First-principles data

compound; space group; functional; result
YNiCdSi2; I-4m2; hybrid DFT (HSE06); lowest optical phonon at the zone centre (negative if imaginary) 103.0 cm⁻¹
Cu4TiTe2S2; Fmm2; BLYP; electron effective mass 0.90 m_e
PbSi3C3Sn; Pm; hybrid DFT (HSE06); formation energy 0.57 eV/atom
Fe3Cu; P6_3/mmc; MVS; "density of states within about 0.2 eV of the Fermi level 1.037 states/eV per atom; spin polarisation near the Fermi level -74.37 %; largest spin moment on one atom 2.900 μB"